r²SCAN predicts that V3Ni (Pm-3n) (-1% uniaxial strain along [111]) has a unit cell dimension a of 4.636 angstrom, a D_calc of 7.051 g/cm³, a ⟨d_NN⟩ of 2.384 angstrom, a shortest Ni–neighbor distance in the first coordination shell of 2.583 angstrom, a longest center-to-vertex distance in the Ni coordination polyhedron of 2.600 angstrom and an average lateral strain of 0.335 %. In experiments on unstrained V3Ni (Cr3Si type, Pm-3n), a = 4.7 Å. r²SCAN+rVV10 gives monoclinic tetrathiafulvalene (C₆H₄S₄) (at 1.5 gigapascals) a harmonic mean of the directional hole effective masses of 1.718 m0. TASK gives ZnAl₄As₄S (R3m) (-3.6% biaxial strain in (0001), no Poisson relaxation) a theoretical smallest valence-to-conduction band gap at the same k-point of 2.831 eV. HSE06 predicts that TiCuAl₂ (P4/mmm) (fixed TiPtAl₂ cell) has a near-Fermi-level density of states (DOS, window half-width ≈ 0.2 eV) of 0.319 states/eV per atom and a mean Fermi speed of 6.203 10⁵ m/s. PET-OMat-S (machine-learned potential) gives Pt₇Sn (Fm-3m) a v_L (polycrystal) of 3.618 km/s, a polycrystalline shear wave velocity of 1.266 km/s and an elastic-constant Debye temperature T_D of 169.6 K. PBEsol gives U₂CoPtGa (Pmc2₁) a V/N of 17.4 Å³/atom. r²SCAN predicts that Tl₂AsBi (I-42d) (under biaxial strain of +2.4% in the (110) plane) has a unit cell dimension a of 6.624 angstrom, a c-axis length of 13.37 angstrom, a D_calc of 7.849 g/cm³, a ⟨d_NN⟩ of 2.815 angstrom, a shortest Bi–neighbor distance in the first coordination shell of 2.983 angstrom and a longest center-to-vertex distance in the Bi coordination polyhedron of 3.020 angstrom. r²SCAN predicts that Ta₅Ru (Cmmm) (shear strain of +1.5% between the [010] and [100] directions) has a near-Fermi-level density of states (DOS, window half-width ≈ 0.2 eV) of 0.737 states/eV per atom, an E(ε) − E(0) of 0.715 meV atom⁻¹ and a shear stress of 0.939 GPa. HSE06 gives TiCoCuAl (F-43m) a K_0 of 172 GPa. AM05 gives Ta₂Cr₃Ru (R-3m) a near-Fermi-level density of states (DOS, window half-width ≈ 0.2 eV) of 1.439 states/eV per atom. PBEsol+D3 predicts that C₁₂H₁₆CdN₂Se₈ (C2/m) has a theoretical bandgap of 0.83 eV. r²SCAN gives PbCd2STe2 (Imm2) a V/N of 35.3 Å³/atom.